With rev-vdW-DF2, we obtain for 2-atom W cluster on H-covered Si(100)-(2×1), each dimer atom bearing one H (lowest-energy motif found, surface reactions not excluded) (remark: the same calculation in r2SCAN+rVV10 missed its lab check; an atom lies within the surface; includes the cost of raising sunken adatoms to the surface; it reacts with the surface, and a lower structure may well be missing) an energy gain per atom on clustering of isolated adatoms (positive if clustering is favourable) of 1.34 eV.
Calculations on the gas-phase reaction ZrCp2(OiPr)2 → ZrCp2(OH)(OiPr) + propene with PBE0-D3(BJ) yield a magnitude of the imaginary frequency at the transition state of 1771 cm⁻¹, a dTS(C-H), breaking bond of 1.470 angstrom, a dTS(O-C), breaking bond of 1.783 angstrom and an O···H separation in the TS structure for the nascent bond of 1.180 angstrom.
Calculations on CH2CHCHC* dissociation to CHCHCHC* + H* on the CoSi(100) surface exposing both Co and Si with rev-vdW-DF2 yield a dTS(C-H), breaking bond of 1.61 angstrom, a ν‡ (magnitude of the imaginary frequency, fixed slab) of 767 cm⁻¹, a net adsorbate charge at the transition state from Bader analysis of -2.22 e and a ΔE_ZPE‡ for the forward reaction of -0.13 eV.
Calculations on the process TeOF(g) + e⁻ → TeF(g) + O⁺(g) + 2e⁻ with r2SCAN-D4//ωB97X-D3(BJ) (remark: not checked against measurements) yield a thermodynamic threshold energy at 0 K of 17.84 eV.
Calculations on the gas-phase reaction Pb(OiPr)2 → Pb(OH)(OiPr) + propene with r2SCAN-D4//PBE0-D3(BJ) (remark: not checked against measurements) yield a ΔH‡_298K for a single step of 234.3 kJ/mol.
With r2SCAN-D4//ωB97X-D3(BJ), we obtain for gaseous Zr(OEt)4 (name: tetraethoxozirconium) (remark: not checked against measurements) an IP_vert of 8.31 eV and an IP_ad of 8.37 eV.
Calculations on a WSe2–MoSe2 bilayer stacked AbA–BaB with the upper MoSe2 layer rotated in plane by 180° (sites lettered from the bottom, anions in capitals, strained to a common lattice, in an applied vertical field D/ε0, positive upward, atoms held fixed, steps are vacuum above minus below, without the applied field's own drop) with HSE06 on r2SCAN+rVV10 geometries (remark: not checked against measurements) yield a potential step at an applied field of -2 V/nm of -2231.3 mV, a potential step at an applied field of 0 V/nm of -27.6 mV and a potential step at an applied field of 2 V/nm of 2175.7 mV.
With ωB97X-D3(BJ), we obtain for gaseous Cu(acac)(N2)⁺ (doublet, cation of: (acetylacetonato)(dinitrogen)copper) a Hirshfeld charge on Cu of 0.48 e, a Hirshfeld fragment charge q(acac) of 0.41 e, a Hirshfeld charge on the dinitrogen ligand of 0.11 e, a net Hirshfeld spin population at the Cu site of 0.02, a Hirshfeld spin population on the acetylacetonato ligand of 0.98 and a Hirshfeld spin population on the dinitrogen ligand of 0.00.
Calculations on the reaction SiCl2(g) + H* → SiHCl2* (insertion in a surface bond) at a surface Ge atom next to Ge on H/Si(001)-(2×1) (A = 2.36 nm² per surface cell) with HSE06-D3(BJ)//r2SCAN+rVV10 (remark: not checked against measurements) yield an activation barrier relative to the adsorbed state of 0.59 eV, an energy of the transition state above the separated reactants of -0.18 eV, a reverse activation energy of 2.13 eV and a max(Ej − Ei) over all states i and later states j of the reaction path of 0.59 eV.
Calculations on the elementary step *SiI2OC(CH3)(CHC(CH3)(O)) → *acac + *SiI2 over PtSi(011) (Si-terminated, cell with b < a < c) (acac: acetylacetonate) with rev-vdW-DF2 (remark: not checked against measurements) yield a reaction energy E_rxn, non-interacting separate adsorbates of 0.74 eV.
Calculations on an In atom (bonded to 7 O; 3.92 Å from the defect) at interstitial H (charge +1; as a hydroxyl; nearest metals Zn at 2.3 Å, In at 2.3 Å, Zn at 2.4 Å, Ga at 2.7 Å and Zn at 3.0 Å) in amorphous phase of In-Ga-Zn-O with 2:1:3 cation stoichiometry with DFT (r2SCAN) (remark: not checked against measurements; a learned potential made the glass; without the cell's charged background, about 0.2 eV higher per unit of positive charge; with the core hole its sign may differ) yield an initial-state In 1s core-level binding energy shift relative to the In average in the defect-free film of -0.09 eV and an In 1s binding energy shift in the initial-state approximation, relative to the same atom without the defect of 0.16 eV.
Calculations on the iron–rubidium neutral-atom pair in isolation (lowest-lying state found, unrestricted orbitals) with scalar-relativistic r2SCAN yield an expectation value of the total spin-squared operator S² at r = 0.6 Å of 0.75, an expectation value of the total spin-squared operator S² at r = 0.7 Å of 0.75, an expectation value of the total spin-squared operator S² at r = 0.8 Å of 0.76, an expectation value of the total spin-squared operator S² at r = 0.9 Å of 0.75, an expectation value of the total spin-squared operator S² at r = 1 Å of 0.75 and an expectation value of the total spin-squared operator S² at r = 1.1 Å of 0.75.
Calculations on SnF3⁺ formation via neutral loss of OH from SnF3(OH)⁺ in the gas phase with ωB97M-V//ωB97X-D3(BJ) (remark: not checked against measurements) yield a ΔE_diss(0 K) of 1.66 eV.
Calculations on the loss of CF3 from As(CF3)3 to give As(CF3)2 in the gas phase with ωB97M-V//ωB97X-D3(BJ) (remark: not checked against measurements) yield a 0 K bond dissociation energy of 2.67 eV.
Calculations on near-interfacial V_O defect containing 2 added H atoms, a-HfO2 on a-In3GaZn2O8 (0.5 angstroms inside the In3GaZn2O8 (amorphous) from interface 2) with hybrid DFT (HSE06) (remark: one site in one model; not checked against measurements) yield a total binding energy with respect to 2 isolated H atoms (positive = stable), with the charge state held at 0 of 4.44 eV.
With DFT (r2SCAN), we obtain for the polar Pca2₁ phase of HfO2 with 3.12 cat.% Sr and compensating vacancies on 1.56% of O sites ((111) thin film, +1% epitaxial strain, one Hf31SrO63 SQS supercell, lowest unconstrained path found for ferroelectric switching of 32 f.u.) (remark: not checked against measurements) a ferroelectric switching barrier of 52.6 meV per formula unit.
Calculations on PF2 surface species on a RuAl(100) slab with aluminum termination with rev-vdW-DF2 (remark: this method missed its lab check; some starts fell apart, so it may be short-lived) yield a formation energy E_f with respect to gaseous HF, PH3 and H2 of -1.60 eV.
Calculations on the gas-phase dissociative electron attachment e⁻ + TiCpMe3 → TiCpMe2⁻ + CH3 with PBE0-D3(BJ)//ωB97X-D3(BJ) (remark: not checked against measurements) yield a thermodynamic threshold energy at 0 K of 1.70 eV.
Calculations on O-vacancy defect near the interface of an amorphous Al2O3 film on amorphous InGa3Zn2O8 (1.2 Å into the amorphous Al2O3 from interface 1, total charge +2, reaction: H in the O vacancy + H on a nearby anion → the vacancy + H2) with HSE06 + transition-state theory with a kT/h prefactor (remark: one path at one site in one model; may include a change elsewhere in the stack; not checked against measurements) yield a log10(k_forward [s⁻¹]), ZPE included, at 125 °C of -6.4, a log10(k_forward [s⁻¹]), ZPE included, at 400 °C of 1.7, a log10(k_rev/s⁻¹) with zero-point energy correction at 125 °C of 6.5 and a log10(k_rev/s⁻¹) with zero-point energy correction at 400 °C of 9.4.
Calculations on RP-phase Ba3Hf2O7 (stress-free I4/mmm structure, axes of the undistorted Ruddlesden-Popper cell, a ≤ b) with r2SCAN+rVV10 (remark: not checked against measurements) yield a mean interoctahedral B–X–B bond angle of 179.0 deg.
With hybrid DFT (HSE06), we obtain for the C_Si–H complex near the interface between SiO2 and the polar faces of 4H-SiC (3.2 Å deep in 4H-SiC, interface 1, Si-face (0001) 4H-SiC/SiO2) (remark: one site in one model; the passivant doesn't stay bonded at the defect) a net magnetic moment (spin only) in charge state +1 of 0.00 μ_B.
With PBEsol ΔSCF on r2SCAN+rVV10 geometries, we obtain for an O atom (in C5H14AlO; bonded to H, C and Al; donating an H bond to O) of reacted AlMe2(OiPr) (turned into C5H14AlO (with H from the slab, on O)) on TiN(111) covered by 2/3 ML O + 1/3 ML OH, both on the N sites that continue the bulk lattice (adsorption density 1.08 nm⁻²) (remark: not checked against measurements; an idealized termination; other products may be lower; the hole is probably overscreened in this small cell) a core-level O 1s binding-energy shift (relative to O bonded to C and Al in gaseous AlMe2(OiPr), after adding the adsorbate-free surface's work function) of 0.28 eV.
Calculations on a single Mg adatom at a densely packed step edge of Mo(110) with transition-state theory on r2SCAN+rVV10 (remark: this method missed its lab check on barriers; the slab's magnetism may be an artefact) yield a per-path rate constant for interlayer hopping down the step at 25 °C of 140 s⁻¹, a per-path rate constant for interlayer hopping down the step at 100 °C of 18000 s⁻¹, a per-path rate constant for interlayer hopping down the step at 250 °C of 4.6e+06 s⁻¹ and a per-path rate constant for interlayer hopping down the step at 400 °C of 9.9e+07 s⁻¹.
With HSE06 on r2SCAN geometries, we obtain for an O atom (bonded to 2 In and 2 Zn; 3.46 Å from the defect) at interstitial H (charge +1; as a hydroxyl; nearest metals In at 2.6 Å, In at 2.6 Å, Zn at 2.7 Å, Zn at 2.8 Å and Zn at 3.0 Å) in amorphous InZnO_x (In/Zn = 2/1) (remark: such values missed their lab check; a learned potential made the glass; includes a lasting rearrangement of the glass; the sign means little, as η is near 1) a ¹⁷O quadrupole coupling constant (C_Q) of 1.96 MHz.